Computed values

WC gives CdZnLa (P6₃/mmc, hexagonal) (remark: doubtful: it includes the strain energy of another functional's geometry) a mixing enthalpy with respect to P6/mmm LaCd₂ and P6/mmm LaZn₂ of 26.14 meV per atom.

LDA+SOC gives ordered LaZn₀.₅Cd₁.₅ (P-6m2, hexagonal) (remark: doubtful: it includes the strain energy of another functional's geometry) a mixing enthalpy with respect to P6/mmm LaCd₂ and P6/mmm LaZn₂ of 21.41 meV per atom.